Calculated properties

At the PBEsol on HSE06 geometries level, the Li_i–Fe_Ga pair in α-GaN (charge +1, spin 5/2, about Cs symmetry, nucleus: Fe with 4 N at 1.96 to 1.99 Å, part of the defect and with the most spin) (remark: transition-metal guests' couplings missed their lab check; the orbital term is left out, and may be large) shows an isotropic ⁵⁷Fe hyperfine coupling a of -11.5 MHz and an axial ⁵⁷Fe hyperfine coupling b (A∥ = a + 2b) of 0.07 MHz.
At the r2SCAN on HSE06 geometries level, the Fe_i–Au_Si pair in diamond cubic Si (charge +1, spin 1, about Cs symmetry, nucleus: Fe with 9 Si at 2.42 to 2.86 Å and 1 Au at 2.59 Å, part of the defect and with the most spin) (remark: transition-metal guests' couplings missed their lab check; may be spin-contaminated; the orbital term is left out, and may be large) shows an isotropic ⁵⁷Fe hyperfine coupling a of -1.09 MHz and an axial ⁵⁷Fe hyperfine coupling b (A∥ = a + 2b) of 1.76 MHz.